Simulation summary

At the HSE06 level, orthorhombic LaYO3 in Pnma shows a formation energy of -3.59 eV per atom. At the r²SCAN level, La2IrI2 in R-3m shows a formation energy of -1.30 eV per atom. According to r²SCAN+rVV10, InZrTe2 in R-3m has a formation energy of -0.69 eV per atom. At the r²SCAN level, MoCoSi in P-62m shows a formation energy of -0.37 eV per atom. At the HSE06 level, Na8SrZnW2N8 in C2 shows a formation energy of -0.37 eV per atom. At the r²SCAN level, Ti3Ru6AlSi2 in Immm shows a formation energy of -0.87 eV per atom. At the r²SCAN+rVV10 level, Li2Sn4B9N9Se8 in P3m1 shows a formation energy of -1.03 eV per atom. At the r²SCAN level, BaMgGe in P4/nmm shows a formation energy of -0.64 eV per atom. According to r²SCAN, Ba4Sr5Cd3Mo4O24 in P-1 has a formation energy of -2.60 eV per atom. According to HSEsol, Cu16Zn8Sn8OTe7Se24 in Cm has a formation energy of -0.47 eV per atom. According to r²SCAN+rVV10, TlZr2AsSe2 in R3m has a formation energy of -1.26 eV per atom. According to r²SCAN, Sr4Ce4O11(O2) in P1 has a formation energy of -3.24 eV per atom. At the r²SCAN level, Zr3Ir3SiP2 in Pnma shows a formation energy of -1.25 eV per atom. According to r²SCAN, BaTa9Nb4Bi2 in P4/nmm (without spin polarization) has a formation energy of -0.06 eV per atom. According to HSE06, Ho2MgZrO6 in P2_1/c has a formation energy of -3.47 eV per atom. At the r²SCAN level, Ru32Cu8C in P-3m1 (without spin polarization) shows a formation energy of 0.10 eV per atom. At the r²SCAN level, KSc8Co6Te2 in P4/mmm shows a formation energy of -0.56 eV per atom. At the r²SCAN level, SrYAgTe3 in Pnma shows a formation energy of -1.42 eV per atom. According to r²SCAN, HfTi3N4 in Cmmm has a formation energy of -1.91 eV per atom. According to r²SCAN+rVV10, Pb6Nb5Se16 in Cm (without spin polarization) has a formation energy of -0.83 eV per atom. At the r²SCAN+D4 level, RaBON in R3c shows a formation energy of -2.00 eV per atom. At the r²SCAN level, Sr15HgW8O40 in P1 shows a formation energy of -2.86 eV per atom. At the r²SCAN level, IrPt7Si4 in P-43m shows a formation energy of -0.78 eV per atom. At the PBEsol level, NdTaO4 in P2/c shows a formation energy of -3.27 eV per atom.